First-principles data

Calculations on the reaction Si-N + H2S → Si-SH + H-N of one molecule with one Si-N bond in hydrogenated amorphous silicon carbonitride (SiCN:H) with 39% H (modelled as Si36N22C28H54) (at one 1.71 Å bond picked for a low transition state, with the attacked Si bonded to 4 N, and the leaving N to 1 H and 2 Si at angles of 112° and 127° to the bond) with r2SCAN on r2SCAN+rVV10 geometries (remark: the same calculation in r2SCAN+rVV10 missed its lab check on reaction energies; the glass is a bond-switching model; the attacked bond doesn't fully break; the product is barely a minimum) yield a reaction energy (from the free gas and the empty glass, negative if favourable) of 0.46 eV.

Calculations on the reaction of adsorbed SiCH3 with adsorbed H to form adsorbed CH4 and adsorbed Si on iridium (111) with RPBE//rev-vdW-DF2 (remark: not checked against measurements) yield a reaction energy (each species adsorbed separately) of 0.80 eV.

With r2SCAN+rVV10//rev-vdW-DF2, we obtain for the reaction CH3OH* → CH3O* + H* on Si-terminated NiSi2(111) (remark: not checked against measurements) a reaction energy (each species adsorbed separately) of -1.26 eV.

With RPBE//rev-vdW-DF2, we obtain for the Al–Cl scission reaction Al(C5H7O2)Cl2* → Al(C5H7O2)Cl* + Cl* (C5H7O2 = acac) on Al/Co-terminated CoAl(110) (acac: acetylacetonate) (remark: this method puts whole depositions too far uphill; the program warned about an electronic state) a reaction energy (each species adsorbed separately) of -0.20 eV.

Calculations on the etch step *HfF5 + HCl(g) → *HfF5-Cl + H (on 1 F) (HCl splitting its H-Cl bond) on surface-fluorinated monoclinic HfO2(-111) (F coverage: 18.3 atoms/nm²) (1.31 nm² supercell) with r2SCAN+rVV10 (remark: not checked against measurements; other bonds change too; the product isn't quite the equation's; the surface is metastable, as it has a lower form) yield a reaction energy (from the separated reactants to the product) of -0.10 eV.

With optB88-vdW//rev-vdW-DF2, we obtain for the reaction Me-amd* + CH3CH2OH* → HMe-amd* + CH3CH2O* on Cu(111) (HMe-amd: N,N'-dimethylacetamidine, Me-amd: N,N'-dimethylacetamidinate) (remark: not checked against measurements) a reaction energy (each species adsorbed separately) of -0.12 eV.

With r2SCAN+rVV10, we obtain for the reaction Ge2H6(g) + Cl* → GeH3* + GeH3Cl(g) (exchange with a surface group; the two bonds swap partners) at a surface Si atom that is rebonded to a step on Cl-covered Si(001)-2×1 with rebonded SB steps (4.73 nm² supercell) (remark: not checked against measurements; other bonds change too; the product isn't quite the equation's) a reaction energy (from the separated reactants to the separated products) of 1.46 eV, a reaction energy (from the separated reactants to the adsorbed products, before desorption) of 1.24 eV and a desorption energy of the gaseous product of 0.22 eV.

Calculations on the reaction Al(acac)* → Al* + acac* on Ru(10-11) (acac: acetylacetonate) with optB88-vdW//rev-vdW-DF2 (remark: this method puts whole depositions too far uphill) yield a reaction energy (each species adsorbed separately) of 0.31 eV.

With r2SCAN+rVV10//rev-vdW-DF2, we obtain for cyclo[CCCH(O)CHCHCH](ads) + O(ads) → cyclo[CCCCH(O)CHCH](ads) + OH(ads) on Mo(321) (remark: not checked against measurements) a reaction energy (each species adsorbed separately) of 0.76 eV.

With rev-vdW-DF2, we obtain for the reaction of Ni(tmeda)Cl2* with AlH(CH3)2* to form Ni(tmeda)Cl* and AlH(CH3)2Cl* on Al/Ni-terminated NiAl(110) (tmeda: tetramethylethylenediamine) (remark: this method puts whole depositions too far uphill) a reaction energy (each species adsorbed separately) of -0.55 eV.

Calculations on the reaction Al(CH3)2Cl* → Al(CH3)2* + Cl* on Al-terminated Al3Ti(110) with optB88-vdW//rev-vdW-DF2 (remark: this method puts whole depositions too far uphill; an adsorbate has partly split) yield a reaction energy (each species adsorbed separately) of -0.05 eV.

Calculations on the reaction Al(MeCp)I2* → Al(MeCp)I* + I* on Al/Sc-terminated Al3Sc(111) with RPBE//rev-vdW-DF2 (remark: this method puts whole depositions too far uphill; an adsorbate has partly split) yield a reaction energy (each species adsorbed separately) of -0.34 eV.

Calculations on the etch step (*O)3Si(CH3) + HF(g) + HF(g) → (*O)2SiF(CH3) + *OH + HF(g) (HF breaking the Si-O back bond, with a second HF as the proton's relay) on amorphous SiO2 with 4.1 Si-CH3 per nm² (at the Si that starts bonded to O at 1.62, O at 1.64, O at 1.67 and C at 1.85 Å, whose 1.62 Å bond breaks, 1.45 nm² cell) with RPBE//r2SCAN+rVV10 (remark: not checked against measurements; may include the release of crowding strain; one patch of a glass that a learned potential made; one site of one small amorphous model) yield a reaction energy (from the separated reactants to the separated products) of -0.02 eV and a reaction energy (from the separated reactants to the adsorbed products, before desorption) of -0.19 eV.

With optB88-vdW//rev-vdW-DF2, we obtain for the transformation of surface-bound Ti(NH3)I4 into surface-bound Ti(NH2)(HI)I3 on the nitrogen/titanium-terminated (100) face of TiN (remark: this method puts whole depositions too far uphill; a pose with a barely broken bond is lower) a reaction energy (each species adsorbed separately) of 2.18 eV.

With RPBE//rev-vdW-DF2, we obtain for the reaction Mo(C6H6)* → Mo(cyclo[CCHCHCHCHCH])* + H* on Mo/N-terminated β-Mo2N(001) (remark: this method puts whole depositions too far uphill) a reaction energy (each species adsorbed separately) of 0.32 eV.

Calculations on transfer of one H atom from adsorbed cyclo[CCHCHCHCH] to the surface, giving cyclo[CCCHCHCH]*, on the silicon-terminated (111) facet of CoSi2 with optB88-vdW//rev-vdW-DF2 (remark: not checked against measurements) yield a reaction energy (each species adsorbed separately) of 0.13 eV.